{"formula": "interstitial H near the interfaces of the HfO₂/SiO₂ stack on Si(001)", "case": "1.3 Å into the amorphous HfO2 from interface 3, the second interface of SiO2 with HfO2, bonded to 1 O at charge +1, bonded to 2 Hf at charge -1", "xc": "TASK", "remark": "one site in one model; shallow levels aren't counted; includes a wider rearrangement of the stack", "stable charge with the Fermi level at the VBM of Si [e]": 1, "stable charge with the Fermi level at the CBM of Si [e]": -1}